Computed values

FeSn2Y6 (space group #189), (10-10) surface, film thickness 7.0 Å by GGA-PBEsol => specific surface energy 1.2 J/m2